DFT results

SiO2 with an amorphous structure, one CO molecule, solute at rest in its lowest-energy site in one amorphous cell, centred 3.26 Å from the nearest atom of the solute-free host, minimum solute–host separation r(C–O) = 3.16 Å | r2SCAN+rVV10 (remark: a learned potential made the glass) | atoms-in-molecules (AIM) net molecular charge 0.00 e | bond distance within the molecule 1.136 Å | maximum atomic displacement of the glass 0.02 Å | glass-network distortion energy ΔE_dist 0.00 eV